Calculations on Hf₀.₅Zr₀.₅O₂:La,F (antipolar Pbca, La = 3.12% of cations, F = 1.56% of anions) (fully relaxed Zr₁₆Hf₁₅LaO₆₃F supercell, one special quasi-random structure) with r2SCAN+rVV10 yield a volume per cation site of 33.68 Å³. Calculations on wurtzite AlN with Be on 8.33% of the cation sites and Zr on 8.33% of the cation sites (stress-free, one quasi-random Al40Be4Zr4N48 cell, lowest unconstrained path found for polarization reversal in 48 formula units) with r2SCAN+rVV10 yield a volume per cation site (at the transition state) of 21.41 Å³, a c/a ratio (at the transition state) of 1.579 and a calculated band gap (at the transition state) of 2.75 eV. Calculations on polar orthorhombic (Pca21) ZrO2 with uncompensated vacancies on 1.56% of the O sites ((111) film at 0% biaxial strain, Zr32O63 cell, uniform polarization reversal through the tetragonal structure) with r2SCAN+rVV10 yield a volume per cation site (at the transition state) of 33.92 Å³ and a calculated band gap (at the transition state) of 1.59 eV. Calculations on wurtzite Zn0.67Mg0.33O with Be on 4.17% of the cation sites (stress-free, one quasi-random Zn30Mg16Be2O48 cell, lowest unconstrained path found for polarization reversal in 48 formula units) with r2SCAN+rVV10 yield a volume per cation site (at the transition state) of 23.34 Å³, a c/a ratio (at the transition state) of 1.587 and a calculated band gap (at the transition state) of 2.11 eV.